First-principles data

1. NaGa3O2F6 [P-3m1]: DFT (r2SCAN) Ga 4s orbital occupancy per atom 0.5, occupied Ga 4s band centre relative to the VBM -5.37 eV, Ga 4p orbital occupancy per atom 0.6, occupied Ga 4p band centre relative to the VBM -3.52 eV, O 2p orbital occupancy per atom 4.9, occupied O 2p band centre relative to the VBM -1.34 eV
2. ZrAl [Pbcm]: DFT (r2SCAN) Zr 4d orbital occupancy per atom 3.1, occupied Zr 4d band center relative to the Fermi level -1.55 eV, Al 3p orbital occupancy per atom 2.3, occupied Al 3p band center relative to the Fermi level -2.33 eV
3. Nb2PdSe6 [C2/m]: r2SCAN+rVV10 Pd 4d orbital occupancy per atom 9.0, occupied Pd 4d band center relative to the Fermi level -3.27 eV, Nb 4d orbital occupancy per atom 4.0, Se 4p orbital occupancy per atom 4.3, occupied Se 4p band center relative to the Fermi level -3.18 eV
4. CsBa2UO5 [Immm, no. 71]: r2SCAN+U Cs 5p orbital occupancy per atom 5.9, occupied Cs 5p band centre relative to the VBM -8.81 eV, Ba 5p orbital occupancy per atom 5.9, occupied Ba 5p band centre relative to the VBM -12.07 eV, U 6d orbital occupancy per atom 1.6, occupied U 6d band centre relative to the VBM -3.63 eV
5. lanthanum oxide [R-3c, no. 167]: DFT (r2SCAN) La 5d orbital occupancy per atom 1.2, occupied La 5d band centre relative to the VBM -1.75 eV, La 4f orbital occupancy per atom 0.2, occupied La 4f band centre relative to the VBM -0.93 eV, O 2p orbital occupancy per atom 4.8, occupied O 2p band centre relative to the VBM -1.23 eV
6. IrBi3 [Im-3]: r2SCAN+rVV10 Ir 5d orbital occupancy per atom 8.2, occupied Ir 5d band center relative to the Fermi level -2.52 eV, Bi 6s orbital occupancy per atom 1.8, occupied Bi 6s band center relative to the Fermi level -10.82 eV, Bi 6p orbital occupancy per atom 3.1, occupied Bi 6p band center relative to the Fermi level -2.74 eV
7. TiPt7 [I4/mmm]: DFT (r2SCAN) Ti 3d orbital occupancy per atom 2.7, occupied Ti 3d band center relative to the Fermi level -3.26 eV, Pt 5d orbital occupancy per atom 8.9, occupied Pt 5d band center relative to the Fermi level -3.64 eV
8. AgMn5Cl12 [C2/m, no. 12]: r2SCAN+U+rVV10 Ag 4d orbital occupancy per atom 9.6, occupied Ag 4d band centre relative to the VBM -3.14 eV, Mn 3d orbital occupancy per atom 5.2, occupied Mn 3d band centre relative to the VBM -2.85 eV, Cl 3p orbital occupancy per atom 5.6, occupied Cl 3p band centre relative to the VBM -2.62 eV
9. LiAl(IO3)4 [P-1]: r2SCAN+rVV10 Al 3p orbital occupancy per atom 0.7, occupied Al 3p band centre relative to the VBM -4.89 eV, I 5p orbital occupancy per atom 2.2, occupied I 5p band centre relative to the VBM -5.18 eV, O 2p orbital occupancy per atom 5.0, occupied O 2p band centre relative to the VBM -2.47 eV
10. Y2InAl2 [P4/mbm, no. 127]: DFT (r2SCAN) Y 4d orbital occupancy per atom 2.1, occupied Y 4d band center relative to the Fermi level -1.63 eV, In 5s orbital occupancy per atom 1.0, occupied In 5s band center relative to the Fermi level -6.19 eV, In 5p orbital occupancy per atom 2.3, occupied In 5p band center relative to the Fermi level -2.56 eV
11. LaFe12B6 [R-3m]: DFT (r2SCAN) B 2p orbital occupancy per atom 2.8, occupied B 2p band center relative to the Fermi level -4.13 eV
12. SrSc2(SeO3)4 [P-1, no. 2]: DFT (r2SCAN) Sc 3d orbital occupancy per atom 1.2, occupied Sc 3d band centre relative to the VBM -3.17 eV, Se 4p orbital occupancy per atom 2.1, occupied Se 4p band centre relative to the VBM -4.77 eV, O 2p orbital occupancy per atom 4.9, occupied O 2p band centre relative to the VBM -2.57 eV
13. La3IrBiO [P2_1/m, no. 11]: r2SCAN+rVV10 Bi 6s orbital occupancy per atom 1.6, occupied Bi 6s band center relative to the Fermi level -10.35 eV, Bi 6p orbital occupancy per atom 3.7, occupied Bi 6p band center relative to the Fermi level -1.72 eV, O 2p orbital occupancy per atom 4.6, occupied O 2p band center relative to the Fermi level -4.74 eV
14. NaZn3(H2AsO4)(AsO4)2 [C2/c]: DFT (r2SCAN) As 4p orbital occupancy per atom 1.2, occupied As 4p band centre relative to the VBM -4.95 eV, O 2p orbital occupancy per atom 5.1, occupied O 2p band centre relative to the VBM -2.81 eV
15. Sr3AuN [Pm-3m, no. 221]: r2SCAN+rVV10 Au 5d orbital occupancy per atom 9.9, occupied Au 5d band center relative to the Fermi level -4.29 eV, N 2p orbital occupancy per atom 4.9, occupied N 2p band center relative to the Fermi level -1.62 eV
16. Co2NiPtN [P4/mmm, no. 123]: DFT (r2SCAN) N 2p orbital occupancy per atom 4.4, occupied N 2p band center relative to the Fermi level -6.76 eV
17. magnesium tetraphosphide [P4_12_12, no. 92]: DFT (r2SCAN) P 3p orbital occupancy per atom 3.6, occupied P 3p band centre relative to the VBM -3.40 eV
18. RhIr2Si2 [P-3m1, no. 164]: DFT (r2SCAN) Rh 4d orbital occupancy per atom 8.4, occupied Rh 4d band center relative to the Fermi level -3.25 eV, Ir 5d orbital occupancy per atom 8.1, occupied Ir 5d band center relative to the Fermi level -3.62 eV, Si 3p orbital occupancy per atom 2.7, occupied Si 3p band center relative to the Fermi level -5.30 eV
19. Sc6VBi2 [P-62m, no. 189]: DFT (r2SCAN) Sc 3d orbital occupancy per atom 1.8, occupied Sc 3d band center relative to the Fermi level -1.22 eV, V 3d orbital occupancy per atom 4.0, occupied V 3d band center relative to the Fermi level -1.11 eV, Bi 6s orbital occupancy per atom 1.7, occupied Bi 6s band center relative to the Fermi level -11.47 eV
20. Zr2AgIn [I4/mmm]: DFT (r2SCAN) Zr 4d orbital occupancy per atom 3.1, occupied Zr 4d band center relative to the Fermi level -1.65 eV, Ag 4d orbital occupancy per atom 9.7, occupied Ag 4d band center relative to the Fermi level -5.10 eV, In 5s orbital occupancy per atom 1.2, occupied In 5s band center relative to the Fermi level -6.08 eV
21. NaHf2(AsO4)3 [R-3c]: DFT (r2SCAN) O 2p orbital occupancy per atom 5.0, occupied O 2p band centre relative to the VBM -2.24 eV
22. Ni6GeAs [P4/mmm]: DFT (r2SCAN) Ni 3d orbital occupancy per atom 8.9, occupied Ni 3d band center relative to the Fermi level -2.19 eV, Ge 4s orbital occupancy per atom 1.5, occupied Ge 4s band center relative to the Fermi level -10.15 eV, Ge 4p orbital occupancy per atom 3.0, occupied Ge 4p band center relative to the Fermi level -5.19 eV
23. Nb2BC [Cmcm, no. 63]: DFT (r2SCAN) Nb 4d orbital occupancy per atom 4.0, occupied Nb 4d band center relative to the Fermi level -3.61 eV, B 2p orbital occupancy per atom 2.5, occupied B 2p band center relative to the Fermi level -4.35 eV, C 2p orbital occupancy per atom 3.2, occupied C 2p band center relative to the Fermi level -4.51 eV
24. YbIr3B2 [P6/mmm, no. 191]: DFT (r2SCAN) B 2p orbital occupancy per atom 2.5, occupied B 2p band center relative to the Fermi level -5.45 eV
25. Y8P3S4 [C2/m, no. 12]: DFT (r2SCAN) Y 4d orbital occupancy per atom 2.1, P 3p orbital occupancy per atom 4.0, occupied P 3p band center relative to the Fermi level -3.30 eV, S 3p orbital occupancy per atom 4.6, occupied S 3p band center relative to the Fermi level -5.24 eV
26. Ti2CuGa [P4/mmm, no. 123]: DFT (r2SCAN) Ga 4p orbital occupancy per atom 2.5, occupied Ga 4p band center relative to the Fermi level -3.36 eV
27. Pd8SbAs2 [C2/m, no. 12]: DFT (r2SCAN) Pd 4d orbital occupancy per atom 9.3, occupied Pd 4d band center relative to the Fermi level -3.08 eV, Sb 5s orbital occupancy per atom 1.5, occupied Sb 5s band center relative to the Fermi level -10.46 eV, Sb 5p orbital occupancy per atom 3.2, occupied Sb 5p band center relative to the Fermi level -4.47 eV
28. TiBi2 [Fddd]: DFT (r2SCAN) Ti 3d orbital occupancy per atom 3.0, occupied Ti 3d band center relative to the Fermi level -1.60 eV, Bi 6s orbital occupancy per atom 1.8, occupied Bi 6s band center relative to the Fermi level -11.27 eV, Bi 6p orbital occupancy per atom 3.3, occupied Bi 6p band center relative to the Fermi level -3.16 eV
29. Rb4BiH [Cmcm, no. 63]: r2SCAN+rVV10 Rb 4p orbital occupancy per atom 6.0, occupied Rb 4p band centre relative to the VBM -12.51 eV, Bi 6s orbital occupancy per atom 1.8, occupied Bi 6s band centre relative to the VBM -9.04 eV, Bi 6p orbital occupancy per atom 4.7, occupied Bi 6p band centre relative to the VBM -0.47 eV
30. Zr6AgAs2 [P-62m, no. 189]: DFT (r2SCAN) As 4p orbital occupancy per atom 3.8, occupied As 4p band center relative to the Fermi level -3.80 eV
31. Ti4In5Al2 [P2/m]: DFT (r2SCAN) Ti 3d orbital occupancy per atom 3.0, occupied Ti 3d band center relative to the Fermi level -1.48 eV, In 5s orbital occupancy per atom 1.1, occupied In 5s band center relative to the Fermi level -6.11 eV, In 5p orbital occupancy per atom 2.2, occupied In 5p band center relative to the Fermi level -3.32 eV
32. Sr2LaInSe5 [Cmc21]: r2SCAN+rVV10 La 5d orbital occupancy per atom 1.8, La 4f orbital occupancy per atom 0.2, occupied La 4f band centre relative to the VBM -0.87 eV, In 5s orbital occupancy per atom 1.0, occupied In 5s band centre relative to the VBM -5.81 eV, In 5p orbital occupancy per atom 1.7